Simulation summary

amorphous Al2O3 with 7.2 OH per nm², reaction O-H* + SiMe3Cl → O-SiMe3* + HCl (SiMe3Cl = chlorotrimethylsilane), 1.11 nm² cell, gas at 10 Pa by transition-state theory on HSE06-D3(BJ)//r2SCAN+rVV10 (remark: r2SCAN+rVV10 missed its lab check on sticking probabilities; a lower path may exist; one patch of a glass that a learned potential made; other bonds change too; the slab has a lower form) => log10 of the net rate per site in s⁻¹ at 150 °C, for this reaction in the absence of competing ones 1.9, log10 of the net rate per site in s⁻¹ at 250 °C, for this reaction in the absence of competing ones 1.2, log10 of the net rate per site in s⁻¹ at 350 °C, for this reaction in the absence of competing ones 0.8, log10 of the net rate per site in s⁻¹ at 450 °C, for this reaction in the absence of competing ones 0.5
dehydrated amorphous SiO2 with 1.4 free OH groups per nm² and strained, exposed Si atoms, reaction O-H* + HfCl4 → O-HfCl3* + HCl at a full inhibitor layer of aniline (bound by aniline → C6H6N* + H*; 1.4 per nm²), less one molecule per cell,, 1.45 nm² supercell, gas pressure 10 Pa by transition-state theory on optB88-vdW//r2SCAN+rVV10 (remark: not checked against measurements; one patch of a glass that a learned potential made; the slab has a lower form; with estimated vibrations) => log10 of the net rate per site in s⁻¹ at 150 °C, for this reaction in the absence of competing ones -0.2, log10 of the net rate per site in s⁻¹ at 250 °C, for this reaction in the absence of competing ones 1.4, log10 of the net rate per site in s⁻¹ at 350 °C, for this reaction in the absence of competing ones 1.1